Calculated properties

Calculations on the aqueous cleavage of the Ga-N bond of [Ga(OH)3-NH2]⁻ (a cluster model of GaN in an alkali) by F⁻ (3 additional explicit waters, etchant concentration 1 mol/L, via initial coordination of the entering group to the metal) with DLPNO-CCSD(T)/CBS//B3LYP-D4 plus ωB97M-V/SMD solvation (remark: this method missed its lab check; continuum solvation is poor at so high a charge; the metal has fewer neighbors than in many solids, so may react far more easily than its film; the metal may hold too few waters; ωB97M-V's barriers on metals are below measured ones) yield a Gibbs free energy barrier at 25 °C (largest rise from the reactants or any preceding minimum) of 65.3 kJ/mol and a log10(k_Eyring/s⁻¹) per bond at 25 °C with 1 mol/L etchant of 1.3.
Calculations on one N2 molecule in amorphous phase of Nb₂O₅ (lowest-energy interstitial site of one cell, centre 2.77 Å from the nearest pristine host atom, shortest contact with the host N···Nb 2.60 Å) with r2SCAN on r2SCAN+rVV10 geometries (remark: not checked against measurements; a learned potential made the glass) yield a dissolution energy (referenced to the free gas, negative if favorable) of -0.15 eV.
Calculations on carbon trapped by the zirconium vacancy in ZrB₂ in P6/mmm, No. 191 (3 B neighboring C, with off-lattice displacement of host B) with r²SCAN yield an energy quantum of the softest of the three localised carbon vibrations with the host held fixed of 58 meV, a second-lowest of the three local vibrational mode energies of C (host atoms fixed) of 69 meV and a ħω_max of the three C modes (fixed host) of 78 meV.
With r2SCAN + one-dimensional multiphonon theory with HSE06 coupling, we obtain for a Mn substitutional on Al (Mn(Al)) in corundum (Al₂O₃) (net magnetization 3 μB (q = +1), 4 μB (q = 0)) (remark: a lower electronic state was found; depends on where the coupling is taken; such values missed their lab check badly, and real capture can be far faster) a direct multiphonon-emission cross section for valence-band hole capture at 300 K, q = 0 of 4.8e-20 cm².
Calculations on the gas-phase protolysis HfH2F2 + H2 → HfH3F + HF with collision-limit rate theory on PBE0-D3(BJ)//ωB97X-D3(BJ) (remark: the same calculation in ωB97M-V missed its lab check on rates; no saddle was found, and the real rate may be far lower) yield a log10 of an upper limit on the rate constant (cm³ molecule⁻¹ s⁻¹) at 100 °C in the high-pressure limit of -40.1, a log10 of an upper limit on the rate constant (cm³ molecule⁻¹ s⁻¹) at 200 °C in the high-pressure limit of -33.3, a log10 of an upper limit on the rate constant (cm³ molecule⁻¹ s⁻¹) at 300 °C in the high-pressure limit of -29.0 and a log10 of an upper limit on the rate constant (cm³ molecule⁻¹ s⁻¹) at 400 °C in the high-pressure limit of -25.9.
With r2SCAN-D4//ωB97X-D3(BJ), we obtain for an intermediate of the gas-phase protolysis PtF6 + HBr → PtBrF5 + HF (triplet, whose only reacting bonds are the old Pt-F and the new H-F) (remark: not checked against measurements; strong spin-orbit coupling is left out) a H_rel (298 K, separated reactants as zero) of -44.0 kJ/mol.
Calculations on wurtzite AlN with 33.3% Y on the cation sublattice (ε = +3% (biaxial), (0001) film, Al₃₂Y₁₆N₄₈ SQS supercell, collective wurtzite-to-wurtzite inversion via the layered-hexagonal geometry) with r2SCAN+rVV10 yield a VTS per cation of 24.05 Å³, an axial ratio c/a at the transition state of 1.357 and a calculated band gap Eg (at the transition state) of 1.82 eV.
With ωB97X-D3(BJ), we obtain for gaseous YCl3(py) (name: trichloro(pyridine)yttrium) a Hirshfeld atomic charge of Y of 0.64 e, a q_Hirshfeld per Cl atom of -0.32 e and a net Hirshfeld charge of the pyridine ligand of 0.34 e.
Calculations on an Y substitutional on Si (Y(Si)) in NiSi₂ in Fm3̄m, No. 225 (chemical potentials bounded by the elemental phases or spontaneous vacancy formation, competing compounds not considered) with r²SCAN (remark: not checked against measurements) yield a dissolution energy of Y from bulk Y (Ni-rich) of 0.83 eV and a dissolution energy of Y from bulk Y (Si-rich) of 1.00 eV.
Calculations on a 4-atom Ag cluster on W(110), with half a layer of O in threefold hollows (2×1) (unreacted with the surface) with r2SCAN+rVV10 (remark: this method missed its lab check; a larger cell may hold a lower, longer shape) yield a flat-lying to heaped or upright conversion energy of -0.18 eV.
With HSE, we obtain for a F–F defect pair (F(O)–F(O)) in ZrSiO₄ in I4₁/amd, No. 141 (charge +1, spin 1/2, about C2 symmetry, nucleus: Zr with 6 O at 2.14 to 2.33 Å and 2 F at 2.32 Å, with the most spin) (remark: hardly checked against measurements for such a metal; this charge is never the stable one; the orbital term is left out, and may be large; the isotropic part lacks core polarization) a b(⁹¹Zr) (axial hf coupling, A∥ = a + 2b) of 27.3 MHz.
With r2SCAN+rVV10, we obtain for a 3-atom Fe cluster on the bare AlN(101̄0) surface (most stable flat-lying geometry) a shortest Fe-Fe distance in the cluster of 2.23 angstrom, a min. distance to a surface nitrogen atom of 1.89 angstrom, a Bader net charge on the supported cluster (positive = electron-deficient) of -0.02 e, a sum of the Hirshfeld spin moments of the cluster atoms of 9.9 Bohr magnetons and an adhesion energy relative to the free cluster frozen in its supported geometry (positive = bound) of 5.56 eV.
Calculations on a Ca–Ga defect pair (Ca(Ga)–Gaᵢ) in monoclinic Ga₂O₃ (charge 0, on the Ga site with 6 O at 1.94 to 2.07 Å, atom: Ca with 6 O at 2.17 to 2.32 Å, part of the defect) with r²SCAN yield a net Bader charge on Ca in the ground state of 1.56 e.
Calculations on an N atom (in C8H25N4Sn; bonded to H, 2 C and Sn; donating an H bond to O) of reacted Sn(NMe2)4 (turned into C8H25N4Sn (with H from the slab, on Hf and N)) on aminated (001) surface of monoclinic HfO₂ with 3.8 bridging NH₂ and 3.8 bridging OH groups per nm² (adsorption density 0.95 nm⁻²) with HSE06 ΔSCF on r2SCAN+rVV10 geometries (remark: not checked against measurements; the surface is metastable, as it has a lower form; other products may be lower) yield a XPS chemical shift of N 1s relative to nitrogen bonded to 2 C and Sn in gaseous tetrakis(dimethylamino)tin of 1.01 eV.
Calculations on the reaction chd* → cyclo[CH2CHCHCHCHCH]* + H* on Ir(111) precovered with 2.5 Me-amd per nm² (1.61 nm² cell, Me-amd: N,N'-dimethylacetamidinate, chd: 1,3-cyclohexadiene) with r2SCAN+rVV10//rev-vdW-DF2 (remark: the same calculation in rev-vdW-DF2 missed its lab check on clean surfaces' barriers) yield a forward barrier Ea,fwd, referenced to the adsorbed reactant of 0.69 eV.
With r²SCAN, we obtain for an Sn atom occupying an W site in amorphous W₆₄B₂₀N₁₆ (unweighted average over sites) (remark: not checked against measurements; a learned potential made the glass) a substitution energy relative to bulk Sn and bulk W of 2.44 eV.